First-principles data

We ran r2SCAN+D3(BJ) on C10H10Br6IN2P (C2/m, monoclinic) and found that its mean distance from the Br site to its first shell of neighbours is 2.366 Å.
When Ba4SiBr4 (C2/m, monoclinic) is calculated with PBEsol, the mean distance from the Br site to its first shell of neighbours is 3.344 Å.
We ran r2SCAN+D3(BJ) on SbOBr3 (C2/m, monoclinic) and found that its mean distance from the Br site to its first shell of neighbours is 3.016 Å.
When KSbBr4 (C2/m, monoclinic) is calculated with r2SCAN+D3(BJ), the mean distance from the Br site to its first shell of neighbours is 2.832 Å.